LMBJ predicts that cubic KO₃Ta (+2% biaxial strain in the (110) plane) (remark: doubtful) has a hole mass (harmonic mean over directions) of 1.998 m_e.
DFT (PBEsol) predicts that Br₆I₃KRb₂ [C2/m, #12] (remark: doubtful) has a hole mass (harmonic mean over directions) of 1.216 m_e.
TASK gives Be₃MgSe₄ [P4̄3m, #215] (-3% biaxial strain in the (001) plane) a hole mass (harmonic mean over directions) of 0.495 m_e.
r²SCAN+D3(BJ) gives H₆O₂SSi₂ [Cmcm, #63] a hole mass (harmonic mean over directions) of 1.847 m_e.
HLE16 gives MgPb2Zn3Te6 [P3m1] (on the lattice of MgHg2Zn3Te6) a hole mass (harmonic mean over directions) of 0.613 m_e.
SCAN gives BaO₆SrZr₂ [Amm2, #38] (remark: doubtful) a hole mass (harmonic mean over directions) of 1.289 m_e.
DFT (PBEsol) gives Mn3WO6 [R-3] (-1.5% uniaxial strain along [11-20]) (remark: not the ground state; doubtful: the gap is so narrow that the bands may be inverted) a hole mass (harmonic mean over directions) of 1.812 m_e.
rev-vdW-DF2 gives MoSe₆W₂ [P6̄m2, #187] (at 2 GPa) a hole mass (harmonic mean over directions) of 0.924 m_e.
SCAN+rVV10 gives α-TeO2 [P41212] (+3% biaxial strain in the (001) plane) a hole mass (harmonic mean over directions) of 3.942 m_e, a median energy of the optical transitions of 6.139 eV, an energy relative to the unstrained cell of 7.062 meV/atom and a mean in-plane stress, positive in tension of 2.723 GPa.
DFT (PBEsol) predicts that MgSnP2O8 [C2/m] (remark: doubtful) has a hole mass (harmonic mean over directions) of 1.972 m_e.
rVV10 gives C38H52N2O2 [P-1] a hole mass (harmonic mean over directions) of 2.603 m_e.
rVV10 gives C6H6N2O4S [Cc] (+2.25% shear strain between [001] and [010]) (remark: doubtful: the cell isn't fully relaxed) a hole mass (harmonic mean over directions) of 3.034 m_e, an energy relative to the unstrained cell of 0.071 meV/atom and a shear stress of 0.070 GPa.
DFT (r2SCAN) gives AsCsNa₂O₄ [I4̄2m, #121] (remark: doubtful) a hole mass (harmonic mean over directions) of 1.915 m_e.
DFT (PBEsol) predicts that Ba₂Cl₂PTl [P6̄m2, #187] (+3% biaxial strain in the (0001) plane) (remark: doubtful) has a hole mass (harmonic mean over directions) of 4.551 m_e.
mBJ gives PbSrTi2O6 [P4/mmm] (at 2 GPa) (remark: doubtful) a hole mass (harmonic mean over directions) of 0.965 m_e.
DFT (PBEsol) gives Ag₂MgSiTe₄ [I4̄, #82] a hole mass (harmonic mean over directions) of 0.247 m_e.
r²SCAN+D3(BJ) predicts that C₂MgN₂Se₂ [P2₁/c, #14] has a hole mass (harmonic mean over directions) of 1.371 m_e.
DFT (r2SCAN) gives CaK₂O₄Sn [P2/m, #10] (remark: doubtful) a hole mass (harmonic mean over directions) of 1.374 m_e.
AK13 gives Ac₂O₄Zn [I4/mmm, #139] (+1% biaxial strain in the (001) plane, other dimensions held) a hole mass (harmonic mean over directions) of 0.777 m_e.
DFT-LDA predicts that Mg3SeTe2 [P-3m1] has a hole mass (harmonic mean over directions) of 0.303 m_e.
DFT-LDA gives Hf₂O₈TiZr [P4̄2m, #111] (remark: doubtful) a hole mass (harmonic mean over directions) of 2.198 m_e.
HLE17 predicts that AsCs₃CuRb₂Sb [R3m, #160] has a hole mass (harmonic mean over directions) of 1.476 m_e.
DFT-LDA gives CaPb₂Te₃ [Immm, #71] a hole mass (harmonic mean over directions) of 0.168 m_e, a shear modulus (Hill average) of 26.88 GPa, a Young's modulus (Hill average) of 67.94 GPa, a Poisson's ratio (Hill average) of 0.264 and a longitudinal speed of sound in a polycrystal of 3.416 km/s.
rVV10 predicts that C₇H₅N₃O₆ [P1̄, #2] (remark: doubtful: the cell isn't fully relaxed) has a hole mass (harmonic mean over directions) of 5.073 m_e.